Calculated properties

* Cu2CaO2 [I4_1/amd, #141]: r2SCAN+rVV10 E_f -1.6 eV/atom
* Ti3ScN4 [R-3m, #166], double counting: fixed, bands: pbesol, kelvin: 600: PBEsol+DMFT at 600 K with a fixed double counting, paramagnetic Eg (DMFT, paramagnetic) 0.0 eV, mass renormalisation factor within DMFT 1.18, Sommerfeld coefficient γ per formula unit from DMFT 8.8 mJ/(mol K²), max. long-lived local moment mz (DMFT, PM phase) 0.11 μB, maximum root-mean-square z component of the instantaneous local moment in DMFT 1.45 μB